Calculated properties

Compound & Space group & System & Functional & Result \\
\hline
Fe3GaN & Cmcm & +1.5% biaxial strain in the (001) plane, other dimensions held & PBEsol+DMFT & max. long-lived d moment (PM state) 1.793 μB; maximum short-time (τ = 0) d-shell moment 2.339 μB; quasiparticle mass renormalization 3.759 \\
orthorhombic FePtNi3 & Cmcm & - & PBEsol+DMFT & max. long-lived d moment (PM state) 2.562 μB; maximum short-time (τ = 0) d-shell moment 2.780 μB \\
tetragonal MgVF6 & P4/mmm & P4/mmm order with 67% unlike pairs & PBEsol+DMFT & max. long-lived d moment (PM state) 0.980 μB; maximum short-time (τ = 0) d-shell moment 1.385 μB \\
tetragonal TaNbWRu3 & P4mm & - & PBEsol+DMFT & max. long-lived d moment (PM state) 0.119 μB; maximum short-time (τ = 0) d-shell moment 1.729 μB; quasiparticle mass renormalization 1.101 \\